- MnCuAs in Pnma, interstitial H: r²SCAN (remark: may include the filling of a band) binding energy of a single interstitial H atom -1.24 eV
- CdCu2S2SnTe2 in No. 5, temperature: 300: r2SCAN+rVV10 lattice thermal conductivity κL in the c direction at 300 K from the phonon BTE with the r2SCAN functional 4.08 W/mK
- AlSbTeZn(11-20) slab in No. 160: r2SCAN+rVV10 electron affinity (semilocal DFT) 3.37 eV, semilocal ionisation potential IP = E_vac − EV 5.10 eV
- Li2SnSiS4 in I-42m: r²SCAN depth of the in-gap state of the self-trapped hole 1.18 eV, self-trapped hole (STH) binding energy 0.23 eV
- kawazulite (Bi2SeTe2): optB86b-vdW computed band gap of the free-standing monolayer 0.88 eV
- Ta3Cu2 in I4/mmm, (112) surface: r2SCAN+rVV10 electron work function 4.36 eV
- BiCaIn2 in No. 123: r2SCAN+rVV10 volume 27.4 Å³/atom
- ErAgTe2 in P-421m, (001) surface: r2SCAN+rVV10 surface energy per unit area 0.52 J/m²
- W2B in I4/mcm: a learned potential, on slabs that it relaxed and DFT didn't weighted surface energy ⟨γ⟩ from the Wulff construction (slabs optimised with an ML potential, not with DFT) 3.82 J/m², area fraction of the dominant facet family in the Wulff shape (MLIP-relaxed slabs, no DFT relaxation) 57 %, flatness of the equilibrium crystal shape from slabs relaxed with a machine-learning potential rather than DFT 1.01, Wulff shape elongation (MLIP-relaxed slabs, no DFT relaxation) 1, Wulff particle sphericity Ψ (surface slabs relaxed by a machine-learning force field, not DFT) 0.97
- BaMn3O6 in No. 14: r2SCAN+U highest magnetic moment on any atom 3.28 μ_B, magnetization 0.00 T, magnetic energy difference ΔE = E_other − EFM (lowest-energy other order) -28 meV per magnetic atom
- CsGaH3 in No. 12: r²SCAN computed band gap Eg 3.68 eV
- O3SnZr in No. 148: HSE computed band gap Eg 2.94 eV